First-principles data

clean (0001) facet of Ru, reaction WCl5 → WCl3* + Cl* + Cl* (in which further bonds part too), A = 1.01 nm², P = 10 Pa / transition-state theory on rev-vdW-DF2//r²SCAN+rVV10 (remark: this method missed its lab check on sticking probabilities; other bonds change too) / log10 of the site-normalized net reaction rate in s⁻¹ at 150 °C, with competing channels neglected 4.1 / log10 of the site-normalized net reaction rate in s⁻¹ at 250 °C, with competing channels neglected 4.1 / log10 of the site-normalized net reaction rate in s⁻¹ at 350 °C, with competing channels neglected 4.0 / log10 of the site-normalized net reaction rate in s⁻¹ at 450 °C, with competing channels neglected 4.0
clean (110) facet of Mo, reaction Ta(NMe2)5 → TaC8H23N4* + C2H6N* + H* (in which further bonds part too; Ta(NMe2)5 = pentakis(dimethylamido)tantalum), A = 1.12 nm², P = 10 Pa / transition-state theory on rev-vdW-DF2//r²SCAN+rVV10 (remark: this method missed its lab check on sticking probabilities; a lower path may exist; other bonds change too; the adsorbed molecule has a nearly broken bond) / log10 of the site-normalized net reaction rate in s⁻¹ at 150 °C, with competing channels neglected 4.1 / log10 of the site-normalized net reaction rate in s⁻¹ at 250 °C, with competing channels neglected 4.1 / log10 of the site-normalized net reaction rate in s⁻¹ at 350 °C, with competing channels neglected 4.0 / log10 of the site-normalized net reaction rate in s⁻¹ at 450 °C, with competing channels neglected 4.0
bare Pt(111), reaction RuCpEt(CO)2 → Ru(C5H5)(CO)2* + Et* (RuCpEt(CO)2 = dicarbonyl(cyclopentadienyl)(ethyl)ruthenium), 1.07 nm² cell, gas at 10 Pa / transition-state theory on rev-vdW-DF2//r²SCAN+rVV10 (remark: this method missed its lab check on sticking probabilities; a lower path may exist; its electronic state is in doubt; with estimated vibrations) / log10 of the site-normalized net reaction rate in s⁻¹ at 150 °C, with competing channels neglected 1.9 / log10 of the site-normalized net reaction rate in s⁻¹ at 250 °C, with competing channels neglected 3.8 / log10 of the site-normalized net reaction rate in s⁻¹ at 350 °C, with competing channels neglected 4.1 / log10 of the site-normalized net reaction rate in s⁻¹ at 450 °C, with competing channels neglected 4.1
amorphous SiO2 with 4.1 OH per nm², reaction Ru(C6H6)(chd) → Ru(C6H6)* + chd (Ru(C6H6)(chd) = (benzene)(1,3-cyclohexadiene)ruthenium) at a full inhibitor layer of bis(dimethylamino)dimethylsilane (bound by SiMe2(NMe2)2 + H* → SiC4H12N* + C2H7N; 2.1 per nm²), less one molecule per cell,, 1.45 nm² cell, gas at 10 Pa / transition-state theory on HSE06-D3(BJ)//r²SCAN+rVV10 (remark: not checked against measurements; from a constrained structure, not a true saddle; one patch of a glass that a learned potential made; other bonds change too; the constraint may raise the top; the reference layer relaxed to a lower form; the slab has a lower form; the true top may be higher; with estimated vibrations) / log10 of the site-normalized net reaction rate in s⁻¹ at 150 °C, with competing channels neglected -34.5 / log10 of the site-normalized net reaction rate in s⁻¹ at 250 °C, with competing channels neglected -28.2 / log10 of the site-normalized net reaction rate in s⁻¹ at 350 °C, with competing channels neglected -23.8